Calculated properties

DFT-LDA gives O6 Pb2 Sn1 Ti1 (P4/mmm) a formation energy of -2.19 eV/atom. MACE-MPA-0 (machine-learned potential) predicts that Ba2PNbO6 (P4/mmm) (remark: doubtful: it relaxed to a cell whose proportions differ from the given one's by over 8%) has a formation energy of -2.44 eV/atom. DFT (PBE) gives SnGe2SeTe2 (Imm2) a formation energy of -0.18 eV/atom. r2SCAN meta-GGA predicts that Sc2GaN3 (C2/m) (remark: doubtful: it includes the strain energy of another functional's geometry) has a formation energy of -1.49 eV/atom.